Simulation summary

RPBE ΔSCF on r2SCAN+rVV10 geometries predicts that a surface Pd atom (bonded to 9 Pd, and to C of the adsorbate; 0.2 Å above the adsorbate-free surface's top heavy atom; one of 5 alike) beside reacted Mo(CO)6 (split into C5MoO5 (on Pd) and CO (on Pd)) on clean Pd(111) (surface concentration Γ = 0.95 nm⁻²) (remark: its lab check passed, but had no case like this; other products may be lower) has a Pd 3d5/2 binding energy (referenced to the Fermi level, calibrated to one measured line) of 335.57 eV and a binding energy offset of the palladium 3d5/2 photoemission peak from the substrate's own peak of 0.49 eV.